First-principles data

At the PET-MAD-S 1.6+D3(BJ) (machine-learned potential) level, A-type lanthanum(III) oxide (biaxially strained by -2% in the (0001) plane) shows an elastic strain energy of 9.870 meV atom⁻¹ and an average in-plane stress (σ_xx + σ_yy)/2 (tensile > 0) of -5.157 GPa.
At the EAM (force field) level, Cu2AgPt [R-3m, no. 166] (uniaxial strain ε = +0.8% along [0001]) shows an elastic strain energy of 0.471 meV atom⁻¹ and a uniaxial stress (tension positive) of 1.364 GPa.